Simulation summary

- AsFeMg₂O₆ (space group R3): r2SCAN+U C15 -4.7 GPa
- Hf₄MoZr (space group C2/m): r²SCAN reflectivity (450 nm) 47 %, reflectivity (550 nm) 48 %, reflectivity (633 nm) 50 %, reflectivity (650 nm) 51 %
- CaPd₄Sb₃Sr₂ (space group P4̄m2): r²SCAN abs(CQ) for Ca 3.47 MHz, highest-frequency Ca NQR line 0.744 MHz
- Ru₂Sb₃Te (space group Pm): r²SCAN plasma frequency 1.66 eV, r.m.s. Fermi speed 3.54 ×10⁵ m/s, ρλ 65.9 ×10⁻¹⁶ Ω m², ħω_p,min 0.77 eV, ħω_p (max) 2.54 eV, ρλ product along the best axis 28.5 ×10⁻¹⁶ Ω m²
- Cs2Ni(NO3)4 (space group P-1): r2SCAN+U DOS effective mass md* of the conduction band 18 m₀, electron effective density of states (Nc) at 300 K 2e+21 cm^-3, CB1–CB2 separation within the CBM spin channel 0.00 eV, energy of the opposite-spin conduction band minimum above the CBM 0.01 eV, valence-band density-of-states effective mass 9.6 m₀, valence band effective density of states Nv at 300 K 7.5e+20 cm^-3
- PtSb₃Te₄Y₈ (space group R3̄m): r2SCAN+rVV10 cell volume per atom 29 A^3/atom
- GaNi₅Sc₁₂ (space group Immm): r²SCAN lightness in the CIE L*a*b* color space 78, color coordinate a* -1, CIELAB yellow-blue coordinate b* 5, CIELAB chroma C* 5
- ditellurium bromide (space group Pnma): r2SCAN+rVV10 DOS effective mass md* of the conduction band 0.74 m₀, electron effective density of states (Nc) at 300 K 1.6e+19 cm^-3, energy difference between the first and second conduction bands 0.00 eV, effective mass of a hole (m*h) 0.41 m₀, valence-band density-of-states effective mass 1.4 m₀, valence band effective density of states Nv at 300 K 4.3e+19 cm^-3
- Ag₅Ba₂Ge₃ (space group P4̄m2): r²SCAN E_f -0.2 eV/atom
- C₉H₁₂BIO₅ (space group P1̄): r2SCAN + SOC valence-band spin-splitting energy 0.00 meV, valence-band spin-splitting strength αv 0.00 eV Å, conduction-electron spin splitting 0.00 meV, spin-splitting coefficient αCB 0.00 eV Å
- Fe₃Ir (space group R3̄m): r²SCAN computed bandgap energy 0.0 eV
- Bi₃GaIn₄ (space group C2/m): r2SCAN+rVV10 cell volume per atom 28 A^3/atom
- sodium tetrahydroxyborate (space group P2₁/c): r2SCAN+rVV10 C44 15.3 GPa, C55 20.6 GPa, C66 5.0 GPa, C15 -3.3 GPa, C25 -4.4 GPa, C35 -0.5 GPa
- CoIrLa₂Mg₄ (space group Amm2): r²SCAN E_f -0.3 eV/atom
- Fe₃Zn₄ (space group P6₃/m): r²SCAN E_f 0.0 eV/atom
- Sc4Ni2PtZn (space group R-3m): r²SCAN ε2 at 0.5 eV excluding the intraband (Drude) term 115, ε2 at 0.75 eV excluding the intraband (Drude) term 52, ε2 at 1 eV excluding the intraband (Drude) term 26, ε2 at 1.25 eV excluding the intraband (Drude) term 14, ε2 at 1.5 eV excluding the intraband (Drude) term 10, ε2 at 2 eV excluding the intraband (Drude) term 9.1